{"formula": "pristine TiN(100)", "case": "surface N atom (bonded to 5 Ti, and to Al of the adsorbate; 0.1 Å above the adsorbate-free surface's top heavy atom) beside intact adsorbed AlMe2(OiPr), coverage 0.86 per nm²", "xc": "r2SCAN+rVV10", "minimum bond distance r_min(N–Ti) [angstrom]": 2.19, "N-Ti bond length (max) [angstrom]": 2.24, "d(N–Al_ads) [angstrom]": 1.92}